DFT results

PbMnTeO₆ (11-20) surface (P312), t_film = 5.1 Å by HLE16 (remark: not the ground state) → largest spin moment on one atom 3.289 μB
InMg₂N, (11-20) surface slab, ca. 8 Å thick, in the ordered crystal's own setting, outermost In sites occupied by Sc by DFT-PBEsol → mean distance to the nearest neighbour 2.275 Å, height between the outermost atoms 6.274 Å, distance from a replaced site to the nearest atom of the rest of the film 2.916 Å
Cd₃MgAsSe₂I (P1) by PET-OMat-S (machine-learned potential) → shear modulus (Hill average) 12.98 GPa, Young's modulus (Hill average) 34.72 GPa, highest zone-centre vibration of the computed cell 280.4 cm⁻¹, energy of mixing from Cd4AsSe2I and Mg4AsSe2I in the I-4 structure -5.421 meV/atom, Poisson's ratio (Hill average) 0.337, longitudinal speed of sound in a polycrystal 3.341 km/s
CuNi₄Co (101) surface (P4/mmm), t_film = 9.6 Å by SevenNet-l3i5 (machine-learned potential) → surface energy 2.21 J/m²
InAl4Sb5 (Imm2) by DFT-r2SCAN → lattice constant a 4.424 Å, lattice constant b 22.11 Å, lattice constant c 6.251 Å, density 4.516 g/cm³, mean distance to the nearest neighbour 2.688 Å, mean distance from Al to its 4 nearest neighbours 2.683 Å
Cu2GeSSe2 (Imm2), (100) surface, 11.7 Å film by DFT-r2SCAN (remark: doubtful: it includes the strain energy of another functional's geometry) → surface energy 0.36 J/m²
V3Cr2 (I4/mmm) by SevenNet-0 (machine-learned potential) → volume 12.5 Å³ per atom
Pd₄Sr₃Sb₄ (Pmmm), neutral vacant Sr site (12-fold site), 33-atom supercell by DFT-r2SCAN → density of states within about 0.4 eV of the Fermi level 0.353 states/eV per atom
CuCoIrSi (F-43m), neutral vacant Ir site, 32-atom supercell by DFT-PBEsol → density of states within about 0.4 eV of the Fermi level 0.751 states/eV per atom
FePd8 (I4/mmm), neutral O interstitial, 27-atom cell by DFT-HSE06 → largest spin moment on one atom 3.856 μB
AlCaAsO (11-20) surface (P6₃mc), t_film = 7.8 Å by DFT (LDA) → electron affinity 2.66 eV
Al₃In₃P₄Sb₂ (P1), neutral Sb self-interstitial, 48-atom supercell by r2SCAN+D3(BJ) → net spin moment of the cell 1 μB, largest spin moment on one atom 0.194 μB
Ti2Pt3 (Cmcm) by rev-vdW-DF2 (remark: doubtful: it includes the strain energy of another functional's geometry) → energy of formation -0.96 eV per atom
CsHS₂O₇ (P-1) by SevenNet-0+D3(BJ) (machine-learned potential) → volume 15.5 Å³ per atom
CrWMn₆ (Amm2) by DFT-r2SCAN (remark: doubtful) → density of states within about 0.4 eV of the Fermi level 0.830 states/eV per atom, spin polarisation near the Fermi level 31.15 %, largest spin moment on one atom 3.705 μB
SnGe5Se5Te (P3m1), neutral Sn vacancy, 48-atom cell, from the pure elements by DFT-PBEsol → defect formation energy 0.71 eV